First-principles data

Crystal  System  Theory  Remark  Result
otherwise H-covered Si(001)-(2×1) with SB steps (nonrebonded)  reaction GeH2(g) → GeH2* (addition to dangling bonds; the Ge atom bridges the two sites) at two neighbouring atoms of a step's edge (bare Si and bare Si), surface cell area 4.73 nm²  RPBE//r2SCAN+rVV10  not checked against measurements; a structure isn't fully relaxed; one of the step's bonds has already formed  reactant adsorption energy (negative if bound) -1.36 eV
α-cristobalite SiO2(101) with 4.9 F per nm²  ligand transfer F* + SiCl2(CH3)2 → Cl* + SiFCl(CH3)2, which hands Cl to a top Si atom (originally bonded to 3 O and 1 F), 1.63 nm² cell  RPBE//r2SCAN+rVV10  not checked against measurements  reactant adsorption energy before reaction (negative means binding) 0.23 eV; overall reaction energy, separated reactants to separated products 0.11 eV; reaction energy from the separated reactants to the adsorbed products, before desorption 0.30 eV; desorption energy of the product molecule -0.19 eV